DFT results

K$_{2}$ThO$_{3}$ (C2/m) by r2SCAN -> V/N 18.6 Å^3/atom
orthorhombic TiNiSi (Pnma) by r2SCAN -> ΔH$_{f}$ -0.87 eV/atom
TaC/AlN (11 ML)/GaN at −2% strain with In in plane 2 of the channel by our DFT code (LDA) (remark: planes in order from the GaN) -> sheet concentration N$_{s}$ 18.1 10¹²/cm², smallest out-of-plane buckling of a nitride atomic layer 0.58 Å, 2DEG depth z$_{2DEG}$ 3.48 Å, energy difference between subbands 1.05 eV
Ba$_{2}$Cu$_{7}$Se$_{6}$ (Amm2), element: Cu, temperature: 600, vacancies: 0 by PET-MAD corrected by r2SCAN, by classical dynamics -> log₁₀ D*_Cu (600 K, perfect crystal, value or upper limit) -5.84 log₁₀ of cm²/s, activation energy of copper self-diffusion in the defect-free crystal from molecular dynamics with a DFT-corrected interatomic potential 0.32 eV
NbP (Fm-3m) by r2SCAN+rVV10 -> theoretical density 6.37 g cm⁻³, energy relative to competing phases 406 meV/atom, cohesion energy 5.88 eV/atom, N(E$_{F}$) 0.69 per eV per atom [lab value: NbP (β-NbP): density 6.48 g/cm³]
RbNdTi$_{2}$O$_{6}$ (P4/mmm) by r2SCAN (remark: 4f moments left out) -> net spin moment 0.00 μ_B/atom
half-Heusler LiAlSi(110) slab by r2SCAN+rVV10 -> work function 3.95 eV
Pb2MgUO6 (lead magnesium uranium oxide) (No. 14) by r2SCAN -> theoretical density 9.09 g cm⁻³, energy relative to competing phases 40 meV/atom, cohesion energy 5.40 eV/atom
as-grown Si:B (B concentration 10^18.15 cm⁻³, growth at 1000 °C) by VASP (PBEsol) (remark: an upper limit) -> compensating charge density (log10 of the value in cm⁻³) 12
tetragonal ZrOS (P4/nmm) by DD-r2SCANH with spin-orbit coupling -> calculated band gap E$_{g}$ 1.72 eV
Y$_{2}$GaBr (P-3m1) by r2SCAN (remark: the magnetic order is undecided) -> net spin moment 0.14 μ_B/atom
K2BaO2 (P-3m1), (0001) surface by r2SCAN+rVV10 -> ionization energy 1.53 eV